DFT results

According to r²SCAN, a Zn atom (bonded to 4 O; 2.50 Å from the defect) at an O vacancy holding two H (charge +2; as one H on metal and a hydroxyl; the missing O was bonded to 1 In, 1 Ga and 1 Zn; nearest metals Ga at 1.6 Å, Zn at 2.0 Å, Zn at 3.0 Å, In at 3.0 Å and In at 3.6 Å) in low-density amorphous InGaZnO4 (5.24 g/cm³) (remark: such values missed their lab check; a learned potential made the glass) has a nuclear quadrupole coupling constant C_Q of ⁶⁷Zn of -15.5 MHz and an asymmetry η_Q of the quadrupole coupling tensor of 0.77.